Computed values

We ran r2SCAN shifted to the HSE06 gap on KNaTlF5 (No. 15) and found that its onset of direct absorption at 1 per μm is 5.81 eV, its calculated onset above band gap is 0.65 eV, its onset of direct absorption at 10 per μm is 6.22 eV, its direct absorption at 589 nm is 0.00 per μm and its efficiency of an ideal solar cell 0.5 μm thick by direct absorption is 0.0 %.
We ran r2SCAN shifted to the HSE06 gap on KYHg2F8 (No. 47) and found that its onset of direct absorption at 1 per μm is 4.87 eV, its calculated onset above band gap is 0.74 eV, its onset of direct absorption at 10 per μm is 5.75 eV, its direct absorption at 589 nm is 0.00 per μm and its efficiency of an ideal solar cell 0.5 μm thick by direct absorption is 0.0 %.
When HgCd2O2Cl2 (No. 12) is calculated with r2SCAN shifted to the HSE06 gap, the onset of direct absorption at 1 per μm is 3.53 eV, the calculated onset above band gap is 0.71 eV, the onset of direct absorption at 10 per μm is 4.45 eV, the direct absorption at 589 nm is 0.00 per μm and the efficiency of an ideal solar cell 0.5 μm thick by direct absorption is 1.4 %.
When TlCaZrF7 (No. 63) is calculated with r2SCAN shifted to the HSE06 gap, the onset of direct absorption at 1 per μm is 6.87 eV, the calculated onset above band gap is 0.15 eV, the onset of direct absorption at 10 per μm is 6.97 eV, the direct absorption at 589 nm is 0.00 per μm and the efficiency of an ideal solar cell 0.5 μm thick by direct absorption is 0.0 %.
We ran r2SCAN+U shifted to the HSE06 gap on BiCrGeO5 (P-1) and found that its onset of direct absorption at 1 per μm is 3.72 eV, its calculated onset above band gap is 0.44 eV, its onset of direct absorption at 10 per μm is 5.00 eV, its direct absorption at 589 nm is 0.00 per μm and its efficiency of an ideal solar cell 0.5 μm thick by direct absorption is 0.6 %.
When trirutile-type NiTa2O6 is calculated with r2SCAN+U shifted to the HSE06 gap, the onset of direct absorption at 1 per μm is 4.66 eV, the calculated onset above band gap is 0.24 eV, the onset of direct absorption at 10 per μm is 4.90 eV, the direct absorption at 589 nm is 0.00 per μm and the efficiency of an ideal solar cell 0.5 μm thick by direct absorption is 0.0 %.
When LiCaBiF6 (P-31c) is calculated with r2SCAN shifted to the HSE06 gap, the onset of direct absorption at 1 per μm is 6.64 eV, the calculated onset above band gap is 0.02 eV, the onset of direct absorption at 10 per μm is 6.86 eV, the direct absorption at 589 nm is 0.00 per μm and the efficiency of an ideal solar cell 0.5 μm thick by direct absorption is 0.0 %.
We ran r2SCAN shifted to the HSE06 gap on CsRb2K(TeO3)2 (No. 150) and found that its onset of direct absorption at 1 per μm is 4.86 eV, its calculated onset above band gap is 0.21 eV, its onset of direct absorption at 10 per μm is 4.93 eV, its direct absorption at 589 nm is 0.00 per μm and its efficiency of an ideal solar cell 0.5 μm thick by direct absorption is 0.0 %.
We ran r2SCAN+rVV10 shifted to the HSE06 gap on Cs3HF2 (No. 164) and found that its onset of direct absorption at 1 per μm is 4.72 eV, its calculated onset above band gap is 0.43 eV, its onset of direct absorption at 10 per μm is 4.97 eV, its direct absorption at 589 nm is 0.00 per μm and its efficiency of an ideal solar cell 0.5 μm thick by direct absorption is 0.0 %.
When C13H16O3 (No. 4) is calculated with r2SCAN+rVV10 shifted to the HSE06 gap, the onset of direct absorption at 1 per μm is 5.50 eV, the calculated onset above band gap is 0.00 eV, the onset of direct absorption at 10 per μm is 5.66 eV, the direct absorption at 589 nm is 0.00 per μm and the efficiency of an ideal solar cell 0.5 μm thick by direct absorption is 0.0 %.
We ran r2SCAN shifted to the HSE06 gap on CaMnSe2 (No. 166) and found that its onset of direct absorption at 1 per μm is 3.19 eV, its calculated onset above band gap is 0.38 eV, its onset of direct absorption at 10 per μm is 3.74 eV, its direct absorption at 589 nm is 0.00 per μm and its efficiency of an ideal solar cell 0.5 μm thick by direct absorption is 2.9 %.
We ran r2SCAN shifted to the HSE06 gap on La2GeO4(CO3) (No. 2) and found that its onset of direct absorption at 1 per μm is 6.48 eV, its calculated onset above band gap is 0.30 eV, its onset of direct absorption at 10 per μm is 6.99 eV, its direct absorption at 589 nm is 0.00 per μm and its efficiency of an ideal solar cell 0.5 μm thick by direct absorption is 0.0 %.